{"formula": "TiBr4 adsorbed on Al-terminated Al3Ti(110) precovered with 7.1 Br per nm²", "case": "1.4 nm² cell", "xc": "rev-vdW-DF2", "remark": "the surface itself rearranges; the layer has a lower arrangement that the search missed; may include a further rebuilding of the surface", "Ti–Br bond distance in the adsorbate [Å]": 2.33}